Simulation summary

## cesium barium antimonide CsBaSb (P-62m, No. 189)
r²SCAN results
density: 4.54 g/cm³
energy above competing phases: 92 meV/atom
cohesive energy: 2.67 eV/atom

## Mg-Mn-Ni-Al compound MgMnNiAl (F-43m, No. 216)
r²SCAN results
density: 4.89 g/cm³
energy above competing phases: 149 meV/atom
cohesive energy: 3.49 eV/atom
states at Fermi level: 0.16 per eV per atom

## Ti-Ru-Os compound Ti4RuOs3 (P4/mmm, No. 123)
r²SCAN results
density: 12.30 g/cm³
energy above competing phases: 0 meV/atom
cohesive energy: 6.99 eV/atom
states at Fermi level: 0.19 per eV per atom

## copper vanadium oxide Cu5V2O8 (P-4, No. 81)
r2SCAN+U results
density: 4.96 g/cm³
energy above competing phases: 31 meV/atom
states at Fermi level: 0.26 per eV per atom

## mercury iron oxide Hg3FeO6 (P-1, No. 2)
r²SCAN results
density: 8.40 g/cm³
energy above competing phases: 72 meV/atom
cohesive energy: 2.91 eV/atom

## thallium copper thorium telluride TlCuThTe3 (Cmcm, No. 63)
r2SCAN+rVV10 results
density: 7.69 g/cm³
energy above competing phases: -10 meV/atom
cohesive energy: 4.26 eV/atom

## Mg-Pd-Sn compound Mg3Pd6Sn (P4/mmm, No. 123)
GGA-PBEsol results
density: 8.88 g/cm³
energy above competing phases: 70 meV/atom
states at Fermi level: 0.29 per eV per atom

## SrLa2MoO6 (P21/c)
r2SCAN+U results
density: 6.19 g/cm³
energy above competing phases: 63 meV/atom